Compound & Symmetry & Case & Theory & Remark & Result \\
\hline
the aqueous cleavage of the Si-N bond of Si(OSiH3)(NH2)2-NHSiH3 (a cluster model of silicon oxynitride) by acid hydrolysis with H3O⁺ & - & 3 further explicit waters, etchant at 1 mol/L, associative path & ωB97M-V/C-PCM//B3LYP-D4 & this method missed its lab check; probably overstates the barrier, as another protonated group would leave first; ωB97M-V's Si-N barriers are far below those from measured etch rates & free energy of activation ΔG_act (25 °C, max. rise from reactants or any prior minimum) 58.7 kJ mol⁻¹; log10 of the pseudo-first-order Eyring rate constant per bond in s⁻¹ at 25 °C and 1 mol/L etchant 2.5 \\
α-cristobalite SiO2(101) with 4.9 single silanols per nm² & - & O atom (in C4H11O3Si; bonded to H and Si; accepting an H bond from O) of the adsorbed product of the step O-Si(OEt)3* + H2O → O-Si(OH)(OEt)2* + EtOH (earlier: Si(OEt)4 binds at O-H and loses OEt as EtOH), coverage 0.61 per nm² & PBEsol ΔSCF on r²SCAN+rVV10 geometries & not checked against measurements; the product may have lower forms & O 1s XPS peak shift in binding energy, referenced to O with 2 bonded H neighbours in H2O vapour -1.08 eV \\
Mo (bcc) sigma-5 (210)[001] symmetric tilt boundary containing Pd & - & one solute atom per 0.89 nm² & RPBE & only its sign in r2SCAN was checked against measurements & Rice-Wang ΔW_sep per solute, no solute migration to a better surface site after cleavage (< 0 embrittling) -0.19 eV \\
IrO2 & P42/mnm & Cu on O's site & r²SCAN & a structure wasn't relaxed in its final electronic state & net Bader charge of copper 0.51 e; local magnetic moment on Cu 0.0 μB; Ω_rel 6.0 Å^3; shortest Cu-O interatomic distance 2.04 Å; shortest Cu-Ir interatomic distance 2.27 Å \\
carbon-bridged OSG (SiCOH) with bridging CH2:O = 1:3 (model Si32C16O48H32) & - & one NH3 molecule, at one cell's bottleneck, centred 0.84 Å from the nearest atom of the undisturbed glass, closest contact H to H 1.97 Å & r²SCAN on r²SCAN+rVV10 geometries & not checked against measurements; the glass is a bond-switching model; what the saddle joins is unconfirmed; a lower path may be missing; the top is approximate, as no saddle converged & gas permeation barrier, taken as the maximum insertion energy along the easiest path through the glass with respect to the free gas 0.97 eV; diffusion barrier (highest point on the lowest-barrier path through the glass, relative to the lowest-energy site) 1.27 eV \\
otherwise clean silicon (001)-(2×1) surface whose top atomic layer is germanium & - & reaction Ge2H5* → GeH2* + GeH3* (decomposition of an adsorbed fragment; the group's GeH3 moves to a surface Ge atom that is three or more bonds from its site, and its Ge atom bonds to a surface Ge atom that is bonded to its site) at the two atoms of one dimer (Ge-Ge2H5 and Ge-H), 2.36 nm² cell & r²SCAN+rVV10 & not checked against measurements; other bonds change too & energy of reaction -0.65 eV \\
pristine W(110) & - & MoCl5 adsorbed on a full inhibitor layer of p-toluidine (bound by toluidine → C7H8N* + ½ H2; 2.0 per nm²), 1.48 nm² cell & transition-state theory on r²SCAN+rVV10 & not checked against measurements; each molecule is taken to wait as the bound ion; the adsorbed precursor is ionized, so this holds only at about one per cell; with estimated vibrations & Arrhenius desorption activation energy of the intact molecule at 400 °C 2.96 eV; log10 of the frequency factor for molecular desorption in s⁻¹ at 400 °C 16.8; decadic logarithm of the molecular desorption rate constant in s⁻¹ at 250 °C -11.7; decadic logarithm of the molecular desorption rate constant in s⁻¹ at 400 °C -5.3; decadic logarithm of the molecular desorption rate constant in s⁻¹ at 550 °C -1.3 \\
tetragonal (P42/nmc) Hf0.5Zr0.5O2 with Gd on 12.5% of the cation sites, Ge on 6.25% of the cation sites and compensating vacancies on 3.12% of the O sites & - & stress-free, one quasi-random Hf13Zr13Gd4Ge2O62 cell & r²SCAN & not checked against measurements; the tetragonal cell is distorted, and is tetragonal only on average & orientationally averaged ε_∞ 4.73 \\